formula, symmetry, method, volume [Å^3/atom]
BaSrSn2Br12, R-3m, GGA-PBEsol, 41